First-principles data

PBE0 predicts that a F-for-O substitution neighboring the O self-interstitial in HZO (space group Pc, no. 7) (modeled as an ordered alloy) (remark: the host may rearrange around F_O–O_i(-3)) has a binding energy E_b for F(O)′ + O(i)′′ -> (F(O)-O(i))′′′ (positive means attraction) of 1.10 eV.
r²SCAN with HSE06 band edges predicts that Te on Ge's site in diamond-cubic Ge (space group Fd-3m) has a zero-phonon line for hole capture in charge state +1 of 0.41 eV, a Franck–Condon shift for hole capture at charge +1 of 0.09 eV, a peak emission energy E_em for hole capture at charge +1 (if radiative) of 0.33 eV and a full width at half maximum of the emission band at 300 K for hole capture at charge +1 of 0.16 eV.
r²SCAN+rVV10 predicts that the (001) face of C8H18Cu3N12O6S2 (space group P-1, no. 2) (top layer H, then H, H, C and N) has a surface formation energy of 0.11 J/m2.
DFT-HSE06 gives the (010) face of NH4CoPO4·H2O (space group Pmn2_1, no. 31) (top layer 2 H, then N, 2 H and O, from the bulk band edges) an ionization energy of 3.94 eV.